First-principles data

amorphous Ga-Zn mixed oxide with a molar Ga-to-Zn ratio of 2:1, O atom (bonded to 1 Ga and 2 Zn at 1.87 to 1.91 Å), defect-free, quenched sample 5 / HSE06 on r2SCAN geometries (remark: such values missed their lab check; a learned potential made the glass) / ¹⁷O QCC (C_Q): 5.75 MHz